Computed values

Crystal & Symmetry & Case & Theory & Remark & Result & measured \\
\hline
beta-Sn₃N₄ & - & - & r²SCAN & - & electron band mass 0.11 m0 & - \\
LuLaO₂S & P3m1 & under +1.5% of biaxial strain in the (0001) plane (on the ordered crystal's own axes) & HSEsol & - & theoretical width of the largest electronic gap close to E_F 3.666 eV; theoretical energy of the lowest unoccupied state relative to the highest occupied state 3.666 eV & - \\
Cd₂Zn₃MgO₆ & Cm & - & PBE+D3 & - & electron band mass 0.12 m0 & - \\
Zr2TiSe6 & - & sheet & GGA-PBE & - & E_vac − E_CBM 5.3 eV & - \\
Al₂PAs & P3m1 & Hg dopant on an Al site (Hg_Al) (next to 3 As and 1 P), 1 in 18 & r²SCAN & doubtful: it includes the strain energy of another functional's geometry & substitution energy 2.5 eV & - \\
Ta2O5 & Cmmm & (010) surface, 13.0 Å film & GGA-PBEsol & - & surface energy per unit area 0.7 J m⁻² & - \\
MoWTe₄ & Pmma & atomically thin sheet, 1 layer & PET-OMat-S (machine-learned potential) & doubtful: it includes the strain energy of another functional's geometry & formation energy per atom -0.2 eV/atom & - \\
sulvanite-type Cu3TaS4 & P-43m & I substituting for S, 1 in 16 & GGA-PBEsol & - & lattice parameter a 5.446 Å; mean dopant-site bond length (CN = 4) 2.733 Å & - \\
LiMg2Sn & Cm & (010) surface, 4.9 Å film & DFT-LDA & - & surface energy per unit area 0.7 J m⁻² & - \\
SnWMoTiS₈ & P-1 & - & GGA-PBE & - & volume 21 Å3/atom & - \\
BiSbSe₃ & C2/m & atomically thin sheet, 2 layers & PBE+D3(BJ) & - & energy of cleavage 0.4 J m⁻² & - \\
TaC & F-43m & (110) surface, 8.4 Å film & PW91 & doubtful: it includes the strain energy of another functional's geometry & surface energy per unit area 2.2 J m⁻² & TaC (phase not stated): mean surface energy 1.29 J/m² (1373 K) \\
3R-MoS2 & R3m & sheet, 1 layer & PBE+D3(BJ) & - & energy of cleavage 0.5 J m⁻² & - \\
L11 AgSbTe₂ & - & (11-20) face, 4.3 Å film & GGA-PBEsol & - & surface energy per unit area 0.3 J m⁻² & - \\
Ca2MoWO8 & I-4 & - & DFT-LDA & doubtful & hole effective mass m_h* harmonically averaged over directions 2.071 m0 & - \\
wurtzite LiCl & - & (10-10) face, 6.8 Å film & PBE+D3(BJ) & - & surface energy per unit area 0.4 J m⁻² & - \\